First-principles data

a-SiO2 (4.1 OH/nm²), reaction [C2H3O2]* + Hf(MeCp)2Me2 → Me* + [C2H3O2]Hf(MeCp)2Me (Hf(MeCp)2Me2 = dimethylbis(methylcyclopentadienyl)hafnium) at a full inhibitor layer of acetic acid (bound by AcOH + OH* → C2H3O2* + H2O; 3.4 per nm²), less one molecule per cell,, lateral cell area 1.45 nm², under 10 Pa of gas
functional: transition-state theory on HSE06-D3(BJ)//r2SCAN+rVV10
remark: not checked against measurements; from a constrained structure, not a true saddle; one patch of a glass that a learned potential made; the slab has a lower form; with estimated vibrations
log10 of the net rate per site in s⁻¹ at 150 °C, for this reaction in the absence of competing ones: -10.1
log10 of the net rate per site in s⁻¹ at 250 °C, for this reaction in the absence of competing ones: -8.8
log10 of the net rate per site in s⁻¹ at 350 °C, for this reaction in the absence of competing ones: -7.9